Simulation summary

1. LaCu<sub>2</sub>AlS<sub>4</sub> in I222, No. 23: r2SCAN meta-GGA ⟨V<sub>Bader</sub>⟩(La) 21.1 Å^3, ⟨V<sub>Bader</sub>⟩(Cu) 14.2 Å^3, ⟨V<sub>Bader</sub>⟩(Al) 4.9 Å^3, ⟨V<sub>Bader</sub>⟩(S) 25.8 Å^3
2. BaBe2Si2O7 in Pmn21: r²SCAN shifted to the HSE06 gap refractive index along the a axis at 589 nm 1.68, n<sub>b</sub>(589 nm) 1.69, refractive index along the c axis at 589 nm 1.69; vs measured: BaBe2Si2O7 (barylite, orthorhombic): refractive index = 1.7 (at 589 nm, single value)
3. V2PtN in R-3m: r2SCAN meta-GGA per-atom electron population of the occupied V(3d) states 3.7, normalized first moment of the occupied V 3d projected density of states about E<sub>F</sub> -2.82 eV, per-atom electron population of the occupied Pt(5d) states 8.9, normalized first moment of the occupied Pt 5d projected density of states about E<sub>F</sub> -3.89 eV, per-atom electron population of the occupied N(2p) states 4.1, normalized first moment of the occupied N 2p projected density of states about E<sub>F</sub> -6.78 eV
4. C<sub>2</sub>H<sub>5</sub>LiO<sub>2</sub> in Pbca, No. 61: r²SCAN+SOC valence-band spin splitting Δ<sub>v</sub> 0.00 meV, coefficient α of the SOC-induced valence-band spin splitting 0.00 eV Å, conduction-band spin splitting Δ<sub>c</sub> 0.00 meV, conduction-band spin-splitting coefficient α 0.00 eV Å
5. C15H21N2P in P-1: r²SCAN+rVV10 m<sub>h</sub>* at 13° from [10−1] 23 m_e, m<sub>h</sub>* at 24° from [101] 25 m_e
6. SnTe<sub>2</sub> in Ibam, No. 72: r²SCAN+rVV10 m<sub>h</sub>* (∥ a) 0.55 m_e, hole eff. mass (b direction) 0.82 m_e, hole eff. mass (c direction) 1.0 m_e
7. Zr5RuRh2 in Pbam: r2SCAN meta-GGA bare Drude plasma energy 3.20 eV, lowest bare plasma energy over all polarisations 2.38 eV, lowest plasmon excitation energy 12.81 eV, plasmonic figure of merit −ε′/ε″ at 633 nm 0.20, solar energy absorption of an opaque layer 38 %, visible light transmittance of a 10 nm film 21 %
8. CaPt<sub>2</sub>O<sub>4</sub> in P4<sub>2</sub>/mmc, No. 131: HSE06 hybrid DFT max abs(m) in Pt atomic spheres 0.14 Bohr magnetons, max abs(m) in O atomic spheres 0.11 Bohr magnetons